Computed values

Q: What does DFT (PBEsol) give for the Hf5MnSb2 (101) surface (I4/mcm) (slab thickness = 12.2 Å)?
A: The calculated Eg is 0.00 eV.

Q: What does MACE-MPA-0 (machine-learned potential) give for PbSnSSe (R-3m)?
A: The elastic stiffness constant C44 is 33.62 GPa, the Poisson's ratio from the Hill-averaged bulk and shear moduli is 0.304, the polycrystalline longitudinal sound velocity is 3.416 km/s, the transverse sound velocity vt of the polycrystalline aggregate is 1.812 km/s and the elastic Debye temperature θD is 199.6 K.

Task: estimate the DFT (r2SCAN) result for TiTa5Ni2 (P-4m2).
Answer: elastic stiffness constant C33 388.4 GPa, elastic stiffness constant C44 78.35 GPa, Poisson's ratio from the Hill-averaged bulk and shear moduli 0.286, polycrystalline longitudinal sound velocity 4.945 km/s, transverse sound velocity vt of the polycrystalline aggregate 2.709 km/s and elastic Debye temperature θD 357.1 K

Task: estimate the hybrid DFT (HSE06) result for a (11-20) thin film of Sc2InS (thickness t ≈ 9 Å (ordered-cell indices), Se substitution at the outermost S sites).
Answer: N(E) within ~0.2 eV of EF 0.494 states/eV per atom

Q: What does SevenNet-l3i5 (machine-learned potential) give for Hg-site In (In_Hg) (site 1 of 3) in Hg5O4Br2 (Ibam) (site fraction 1/20)?
A: The energy of substitution is -2.54 eV.

Q: What does PBEsol+D3(BJ) give for the GaAl2As3 (11-20) surface (P3m1) (slab thickness = 6.0 Å) (remark: doubtful: it includes the strain energy of another functional's geometry)?
A: The specific surface energy is 1.08 J/m^2.

Task: estimate the hybrid DFT (HSE06) result for the nickel germanide (001) surface (P4/nmm) (slab thickness = 4.8 Å).
Answer: calculated Eg 0.00 eV

Task: estimate the HISS result for the (110) surface of FeP4 (C2221) (8.9 Å film).
Answer: electron affinity 4.01 eV